Calculated properties

compound & space group & case & method & result \\
\hline
Zr2N & P-31m & (10-11) surface & DFT (r2SCAN) & electron work function 2.91 eV \\
ordered Mg$_{0.5}$Zn$_{0.5}$S & Pna2$_1$ & - & r2SCANh & low-frequency dielectric constant 7.2 \\
LiCaP & Pnma & - & Boltzmann equation in r2SCAN & off-diagonal fraction κ$_{OD}$/κ$_L$ at 300 K (BTE, r2SCAN) 4.00 %; ratio of maximum to minimum directional lattice thermal conductivity at 300 K from the Boltzmann transport equation with the r2SCAN functional 1.66; minimum over directions of the lattice thermal conductivity κ$_l$ at 300 K from r2SCAN Boltzmann transport 3.48 W/(m·K); r2SCAN Boltzmann-equation mean phonon linewidth relative to frequency at 300 K 1.50 %; avg. lattice thermal conductivity (LTC) at 300 K with the r2SCAN meta-GGA 4.69 W/(m·K) \\
RbAgHfSe3 & Cmcm & (010) surface & DFT (r2SCAN) & γ$_{surf}$ 0.27 J/m² \\